Calculated properties

the gas-phase dissociative electron attachment e⁻ + Sn(NHMe)(NEtMe) → Sn(NHMe)⁻ + NEtMe
functional: ωB97M-V//ωB97X-D3(BJ)
remark: not checked against measurements
0 K thermochemical limit for the reaction: 2.06 eV